Ca2CuO3 (space group Immm) by r²SCAN => electron DOS mass mde 4.4 mₑ, effective density of states at the conduction band edge at 300 K 2.3e+20 per cm³, energy offset of the next same-spin conduction band 1.49 eV, hole effective mass mh* 0.81 mₑ, hole density-of-states effective mass 2.6 mₑ, effective DOS Nv (T = 300 K) 1e+20 per cm³